Calculated properties

Sn3Bi2Te6 (R3m, rhombohedral) / hybrid DFT (HSE06) / computed electronic band gap Eg with SOC included: 0.00 eV
Fe4YbSb12 (Im-3, cubic) / DFT (r2SCAN) / ΔEf: -0.08 eV per atom
In3CuPd2Sc3 (P-62m, hexagonal) / DFT (r2SCAN) / compression modulus: 103 GPa
Zn4RuY5 (P4/mmm, tetragonal) / DFT (r2SCAN) / average interband ε₂ between 800 and 2500 nm: 19
C5H6AgClN2O4 (P-1) / DFT (r2SCAN) / r²SCAN bandgap excluding SOC: 3.05 eV
Ti2TaCo (P4/mmm) / DFT (r2SCAN) / V/N: 15.4 Å3/atom
MgCr2S4 (Fd-3m) / DFT (r2SCAN) / μ_0M_s: 0.53 T
MnCuLa2S5 (Cmc21, orthorhombic) / DFT (r2SCAN) / ωp: 0.91 eV / vF,rms: 1.39 ×10⁵ m/s / interconnect figure of merit ρλ: 88.9 ×10⁻¹⁶ Ω m² / lowest Drude plasma frequency: 0.54 eV / ħω_p (max): 1.05 eV / resistivity × MFP along the best axis: 68.0 ×10⁻¹⁶ Ω m²
InAuMg6 (P-6m2, hexagonal) / DFT (r2SCAN) / ΔEf: -0.22 eV per atom
CuCa2O2F2 (I4/mmm, tetragonal) / DFT (r2SCAN) / energy above the ground-state hull: 13 meV atom⁻¹ / cohesion energy: 5.17 eV per atom / calculated density: 4.09 g/cm3
AgSe5 (Cc, monoclinic) / r2SCAN+rVV10 / calculated density: 5.01 g/cm3
Mo4Nb3Ti4 (C2/m, monoclinic) / DFT (r2SCAN) / ħω_p (intraband, unscreened): 3.99 eV / lowest of the three principal unscreened plasma energies: 3.27 eV / lowest plasmon frequency: 10.36 eV / −Re(ε)/Im(ε) at a wavelength of 633 nm: 0.22 / solar energy absorption of an opaque layer: 34 % / daylight transmission at 10 nm thickness: 19 %
PtC10N2H8Cl2F2 (P-1, triclinic) / r2SCAN+rVV10 / closest H–C contact distance: 1.08 Å / closest C–F contact distance: 1.34 Å / closest N–C contact distance: 1.34 Å / closest N–Pt contact distance: 2.01 Å / closest Pt–Cl contact distance: 2.30 Å
InZn2Ni8 (C2/m, monoclinic) / DFT (r2SCAN) / ωp: 4.30 eV / vF,rms: 3.34 ×10⁵ m/s / interconnect figure of merit ρλ: 11.4 ×10⁻¹⁶ Ω m² / lowest Drude plasma frequency: 4.19 eV / ħω_p (max): 4.37 eV / resistivity × MFP along the best axis: 10.4 ×10⁻¹⁶ Ω m²
ReBa2CsO6 (R-3, rhombohedral) / DFT (r2SCAN) / electron mass m* in the basal (ab) plane: 1.5 m_0 / conduction-band effective mass along c: 1.1 m_0
V3MoAl (P-1) / DFT (r2SCAN) / number of electrons in occupied 3d states per V atom: 3.9 / mean energy of the filled vanadium 3d states measured from the Fermi level: -1.51 eV / number of electrons in occupied 4d states per Mo atom: 5.4 / mean energy of the filled molybdenum 4d states measured from the Fermi level: -2.46 eV / number of electrons in occupied 3p states per Al atom: 2.4 / mean energy of the filled aluminum 3p states measured from the Fermi level: -3.24 eV
Yb3Ge5 (P-62m, hexagonal) / DFT (r2SCAN) / reflectance at 450 nm: 53 % / reflectance at 550 nm: 59 % / reflectance at 633 nm: 49 % / reflectance at 650 nm: 48 %
BiCa4SbO (I4mm, tetragonal) / GW (G0W0 from r2SCAN) / computed direct band gap: 2.33 eV / Z factor at the valence band edge: 0.78 / quasiparticle renormalization factor Z at the CBM: 0.78 / computed electronic band gap Eg with SOC included: 1.67 eV / computed lowest direct bandgap including spin-orbit interaction: 1.94 eV
Pd9Ti2Te (P4/mmm, tetragonal) / DFT (r2SCAN) / mean atoms-in-molecules (AIM) charge on Ti: 1.60 e / mean atoms-in-molecules (AIM) charge on Pd: -0.37 e / mean atoms-in-molecules (AIM) charge on Te: 0.14 e
Ba2ZnP2O8 (C2/m, monoclinic) / DFT (r2SCAN) / unsigned quadrupole coupling constant (QCC) of Zn: 57.3 MHz / highest nuclear quadrupole resonance frequency of zinc: 17.2 MHz / P-site Vzz: -1.66 ×10²¹ V/m² / η of the EFG at P: 0.94
ThZnPN (R-3m) / hybrid DFT (HSE06) / computed band gap: 1.81 eV
NaLi2PuCl8 (P-1) / r2SCAN+rVV10 / local magnetic moment on Pu: 3.20 μ_B
C6H8CuN10O2 (P21/c, monoclinic) / r2SCAN+rVV10 shifted to the HSE06 gap / 589 nm refractive index for polarization 16° off the c-axis: 1.68 / refractive index nb at 589 nm: 1.70 / n (λ = 589 nm, E at 49° to a): 1.82
Sn5Ru3Sm2 (I-43m, cubic) / DFT (r2SCAN) (remark: metallic, and in good metals electrons carry most of the heat) / B/G: 2.90 / longitudinal sound velocity vL: 4.28 km/s / transverse speed of sound: 2.08 km/s / average speed of sound: 2.34 km/s / Debye temperature θD: 251 K / minimum lattice thermal conductivity κ_min: 0.61 W m⁻¹ K⁻¹
C20H20F4N8O10 (P-1, triclinic) / r2SCAN+rVV10 / conduction-band effective mass: 5.10 m_0
PtCaO3 (P6322, hexagonal) / DFT (r2SCAN) / number of electrons in occupied 5d states per Pt atom: 7.6 / centre of gravity of the occupied Pt 5d states with respect to the top of the valence band: -3.96 eV / number of electrons in occupied 2p states per O atom: 5.0 / centre of gravity of the occupied O 2p states with respect to the top of the valence band: -3.47 eV
CdMnSnS4 (Imma) / hybrid DFT (HSE06) / computed band gap: 0.58 eV
Al8Cu4Eu (I4/mmm, tetragonal) / DFT (r2SCAN) / Eu-site Vzz: 1.77 ×10²¹ V/m² / η of the EFG at Eu: 0.00 / unsigned quadrupole coupling constant (QCC) of Eu: 38.6 MHz / highest nuclear quadrupole resonance frequency of europium: 11.6 MHz / Cu-site Vzz: -2.31 ×10²¹ V/m² / η of the EFG at Cu: 0.75
Cs2GeSe4 (C2/m, monoclinic) / r2SCAN+rVV10 / C44: 4.4 GPa / C55: 9.9 GPa / C66: 5.3 GPa / C15: 3.9 GPa / C25: 0.9 GPa / C35: -1.8 GPa
PbO (Pnma, orthorhombic) / r2SCAN+rVV10 shifted to the HSE06 gap / computed absorption onset relative to the band gap: 0.28 eV / threshold energy for direct absorption of 10 per micrometer: 3.17 eV / α_direct at λ = 589 nm: 0.00 per μm / ideal PCE at 0.5 μm absorber thickness (direct transitions only): 5.9 %
NpNa2CsO5 (Immm, orthorhombic) / DFT (r2SCAN) (remark: elastically unstable) / calculated density: 5.59 g/cm3
Zn2Ni2Nb (Cmmm, orthorhombic) / DFT (r2SCAN) / mean atoms-in-molecules (AIM) charge on Nb: 0.82 e / mean atoms-in-molecules (AIM) charge on Ni: -0.53 e / mean atoms-in-molecules (AIM) charge on Zn: 0.12 e